Calculated properties

Within ωB97X-D3(BJ), the gas-phase reaction between Ti(CH3)Cl3 and atomic O yielding Ti(CH2)Cl3 and OH by abstraction is found to have a Hirshfeld charge on the Ti in the first product of 0.43 e, a O-H distance (new bond in the second product) of 0.98 Å, a O-H Mayer bond order (new bond in the second product) of 0.99 and a Hirshfeld charge on the O in the second product of -0.17 e.